Calculated properties

[r2SCAN+U+rVV10] BiNi₂TiO₆ in #60: net magnetic moment μ = 0.00 μ_B/atom
[a photovoltaic cell's simulation (drift-diffusion, with HSE06's gap and AMSET on r2SCAN's bands)] LiZn2AlTe4 in I-42m, light: 450, lifetime: 1, gap: HSE06, bands: semilocal: monochromatic cell efficiency η at 450 nm = 59.5 %, open-circuit voltage (VOC) at a laser wavelength of 450 nm = 1.92 V, zero-bias spectral responsivity (SR) at a laser wavelength of 450 nm = 359 mA/W, fill factor under 450 nm laser illumination = 86 %
[r²SCAN] Co3ZnGa3 in Pmmm: maximum local magnetic moment = 1.04 Bohr magnetons, spontaneous magnetization = 0.00 T, magnitude of the spin polarization at the Fermi level = 0.00 %, lowest energy among non-FM spin configurations, referenced to FM = -39 meV per magnetic atom
[r²SCAN] Sr₂Mg₃O₅ in #12: atomic volume = 12.6 Å^3/atom
[r²SCAN] Fe13Co2Rh5 in I4/mmm: net magnetic moment μ = 2.33 μ_B/atom
[r2SCAN+rVV10] Lu₂In₃P₅ in #156: mass per unit volume = 6.00 g cm⁻³, energy above the convex hull of competing phases = 50 meV atom⁻¹, cohesive energy Ec = 4.37 eV/atom, DOS at the Fermi level = 0.08 per eV per atom
[r2SCAN+rVV10] tin carbide in #166: atomic volume = 16.3 Å^3/atom
[r2SCAN+rVV10] Ta₅Ni₄Se₂ in #139: atomic volume = 15.9 Å^3/atom
[r2SCAN+rVV10] Bi₃O₂S₂F in #107: atomic volume = 18.8 Å^3/atom
[r²SCAN] NbMnP in #62: ΔEf = -0.86 eV/atom
[r2SCAN+rVV10] Fe₂Ge(011) slab in #57: electron work function = 4.63 eV
[r2SCAN+rVV10] MgGe₂Bi₂ in #166: mass per unit volume = 7.60 g cm⁻³, energy above the convex hull of competing phases = 251 meV atom⁻¹, cohesive energy Ec = 2.86 eV/atom, DOS at the Fermi level = 0.27 per eV per atom